DFT results

## MgAs3P in Pc
BEEF-vdW results
remark: doubtful: the gap is so narrow that the bands may be inverted
reciprocal of the direction-averaged inverse hole effective mass: 0.296 m0

## SrLi2O2 in I41/amd
HSE06 results
theoretical E_gap: 4.66 eV

## Hg2SiS4 in I-42m
HSE06 results
CBM effective mass: 0.21 m0

## LiPtIn2 in Fm-3m
MACE-MPA-0 (machine-learned potential) results
volume per atom: 18.1 Å3/atom

## CaLa2Cu in R-3m
PET-OMat-S (machine-learned potential) results
volume per atom: 33.4 Å3/atom

## LiLa2NbO6 in R3
r2SCAN results
remark: doubtful
reciprocal of the direction-averaged inverse hole effective mass: 1.534 m0

## BaCd2Sb in P4mm
r2SCAN+D3(BJ) results
volume per atom: 32.2 Å3/atom

## Mg2Zn2SSe3 in P3m1, -1% uniaxial strain along [11-20]
PBEsol results
E_strain: 0.427 meV/atom
stress along the uniaxial loading direction (positive for tension): -0.590 GPa